DFT results

DFT-r2SCAN run on Hf6CrMn3Ga2N2 (Imma) (remark: the magnetic order is undecided) finished: largest local moment = 3.23 μB, magnetisation μ0M = 0.00 T, spin polarization ratio at the Fermi energy (absolute value) = 0.00 %
DFT-r2SCAN run on W3Co2Al (P4/mmm) finished: largest local moment = 1.39 μB, magnetisation μ0M = 0.00 T, spin polarization ratio at the Fermi energy (absolute value) = 0.00 %, energy of the lowest non-ferromagnetic order relative to the ferromagnetic state = -28 meV per magnetic atom
r2SCAN+U+rVV10 run on F2 Se1 V1 (I4/mmm) finished: largest local moment = 1.53 μB, magnetisation μ0M = 0.00 T, energy of the lowest non-ferromagnetic order relative to the ferromagnetic state = -24 meV per magnetic atom
DFT-r2SCAN run on As1 Fe2 Mo2 Si1 (Pmc21) finished: largest local moment = 2.58 μB, magnetisation μ0M = 0.00 T, spin polarization ratio at the Fermi energy (absolute value) = 0.00 %, energy of the lowest non-ferromagnetic order relative to the ferromagnetic state = -43 meV per magnetic atom